formula & case & method & remark & result \\
\hline
amorphous SiO$_2$ surface bearing 4.1 OH groups per nm² & reaction O-H* + Hf(MeCp)2Me2 → O-Hf(MeCp)2Me* + CH4 (Hf(MeCp)2Me2 = dimethylbis(methylcyclopentadienyl)hafnium) at a full inhibitor layer of acetic acid (bound by AcOH + OH* → C2H3O2* + H2O; 3.4 per nm²), less one molecule per cell,, cell footprint 1.45 nm², gas pressure set to 10 Pa & transition-state theory on ωB97M-V//r2SCAN+rVV10 & not checked against measurements; one patch of a glass that a learned potential made; the separated products may be too high; the slab has a lower form; with estimated vibrations & Arrhenius activation energy of desorption of the gaseous product (250 °C) 0.12 eV; log10 of the rate constant of desorption of the gaseous product in s⁻¹ (250 °C) 11.8 \\
(0001)-oriented β-Si$_3$N$_4$ surface exposing 6.0 Si-H sites/nm² and 6.0 NH sites/nm² & reaction Si-H* + HfCl4 → Si-Cl* + HfHCl3, cell footprint 1.50 nm², gas pressure set to 10 Pa & transition-state theory on rev-vdW-DF2//r2SCAN+rVV10 & not checked against measurements & Arrhenius activation energy of desorption of the gaseous product (250 °C) 0.49 eV; log10 of the rate constant of desorption of the gaseous product in s⁻¹ (250 °C) 12.7 \\
amorphous Al$_2$O$_3$ surface bearing 7.2 OH groups per nm² & reaction [C5H7O2]* + Mo(cht)(CO)3 → [C5H7O2]Mo(cht)(CO)2* + CO (Mo(cht)(CO)3 = tricarbonyl(cycloheptatriene)molybdenum) at a full inhibitor layer of acetylacetone (enol) (bound by Hacac + OH* → C5H7O2* + H2O; 3.6 per nm²), cell footprint 1.11 nm², gas pressure set to 10 Pa & transition-state theory on HSE06-D3(BJ)//r2SCAN+rVV10 & not checked against measurements; one patch of a glass that a learned potential made; the separated products may be too high; the slab has a lower form; with estimated vibrations & Arrhenius activation energy of desorption of the gaseous product (250 °C) 0.51 eV; log10 of the rate constant of desorption of the gaseous product in s⁻¹ (250 °C) 9.5 \\
amorphous HfO2 with 6.7 OH per nm² & reaction O-H* + Hf(NMe2)4 → O-Hf(NMe2)3* + HNMe2 (Hf(NMe2)4 = tetrakis(dimethylamido)hafnium) at a full inhibitor layer of pyrrole (bound by pyrrole + OH* → C4H4N* + H2O; 3.3 per nm²), less one molecule per cell,, 1.19 nm² cell, gas at 10 Pa & transition-state theory on rev-vdW-DF2//r2SCAN+rVV10 & not checked against measurements; one patch of a glass that a learned potential made; with estimated vibrations & Arrhenius activation energy of desorption of the gaseous product (250 °C) 1.03 eV; log10 of the rate constant of desorption of the gaseous product in s⁻¹ (250 °C) 9.3 \\
amorphous Ta2O5 with 4.7 OH per nm² & reaction [C2H3O2]H* + Hf(NMe2)4 → [C2H3O2]Hf(NMe2)3* + HNMe2 (Hf(NMe2)4 = tetrakis(dimethylamido)hafnium) at a full inhibitor layer of acetic acid (bound by AcOH + OH* → C2H3O2* + H2O; 3.9 per nm²), 1.27 nm² cell, gas at 10 Pa & transition-state theory on r2SCAN+rVV10 & not checked against measurements; an upper limit; one patch of a glass that a learned potential made; the slab has a lower form; with estimated vibrations & Arrhenius activation energy of desorption of the gaseous product (250 °C) 0.56 eV; log10 of the prefactor of desorption of the gaseous product in s⁻¹ (250 °C) 18.3; log10 of the rate constant of desorption of the gaseous product in s⁻¹ (250 °C) 12.8; log10 of the reaction probability per collision (250 °C) 0.0 \\
amorphous TiO$_2$ surface bearing 4.1 OH groups per nm² & reaction O-H* + Ru(EtCp)2 → O-Ru(EtCp)* + EtCpH (Ru(EtCp)2 = bis(ethylcyclopentadienyl)ruthenium) at a full inhibitor layer of 3-hexyne (bound by hexyne + H* → C6H11*; 2.7 per nm²), less one molecule per cell,, cell footprint 1.46 nm², gas pressure set to 10 Pa & transition-state theory on r2SCAN+rVV10 & not checked against measurements; one patch of a glass that a learned potential made; the separated products may be too high; with estimated vibrations & Arrhenius activation energy of desorption of the gaseous product (250 °C) 1.33 eV; log10 of the prefactor of desorption of the gaseous product in s⁻¹ (250 °C) 18.3; log10 of the rate constant of desorption of the gaseous product in s⁻¹ (250 °C) 5.5 \\